First-principles data

| Compound | System | Functional | Remark | Result |
|---|---|---|---|---|
| chlorine-functionalized SiO₂(101) in the α-cristobalite phase with 4.9 Cl per nm² | reaction Cl* + Hf(MeCp)2Me(OMe) → Me* + Hf(MeCp)2Cl(OMe) (Hf(MeCp)2Me(OMe) = methoxo(methyl)bis(methylcyclopentadienyl)hafnium), surface cell area 1.63 nm² | HSE06-D3(BJ)//r²SCAN+rVV10 | not checked against measurements | reaction energy (from the separated reactants to the adsorbed products) -1.94 eV; reaction energy (from the separated reactants to the separated products) -1.28 eV; desorption energy of the gaseous product 0.65 eV |
| hydroxylated monoclinic HfO2(-111), with 2.3 terminal OH and 2.3 bridging OH per nm² | reaction O-H* + Ru(dmbd)(CO)3 → O-Ru(CO)3(dmbd·H)* (Ru(dmbd)(CO)3 = tricarbonyl(2,3-dimethylbutadiene)ruthenium), 1.31 nm² cell | optB88-vdW//r²SCAN+rVV10 | not checked against measurements | reaction energy (from the separated reactants to the adsorbed products, with the surface annealed) -0.56 eV |
| pristine (100) surface of TiN | reaction [C4H9S]* + SiH3(NSi2H6) → NSi2H6* + [C4H9S]SiH3 at a full inhibitor layer of butanethiol (bound by BuSH → C4H9S* + ½ H2; 5.6 per nm²), less one molecule per cell,, surface cell area 1.78 nm² | r²SCAN+rVV10 | not checked against measurements; its electronic state is in doubt; other bonds change too; the reference layer relaxed to a lower form | reaction energy (from the separated reactants to the adsorbed products) 0.34 eV |
| bare W(110) | reaction WCl5 → WCl4* + Cl* at a full inhibitor layer of butanethiol (bound by BuSH → C4H9S* + ½ H2; 6.1 per nm²), 1.48 nm² cell | optB88-vdW//r²SCAN+rVV10 | not checked against measurements; the inhibitors move aside, over an unknown barrier | reaction energy (from the separated reactants to the adsorbed products) 1.04 eV |
| Ru (0001), bare | reaction imidazole → N2C3H3* + H* (by N-H scission), surface cell area 1.01 nm² | rev-vdW-DF2//r²SCAN+rVV10 | not checked against measurements | reaction energy (from the separated reactants to the adsorbed products) -1.98 eV |